First-principles data

[DFT (r2SCAN)] AlInLa2O6 in R-3, No. 148: ρ_calc = 6.88 g/cm3, energy above the lowest-energy combination of other phases = 44 meV atom⁻¹, cohesive energy = 6.25 eV/atom
[DFT (r2SCAN)] TaCsTe2 in P21/m, No. 11: volume per atom = 31.9 A^3/atom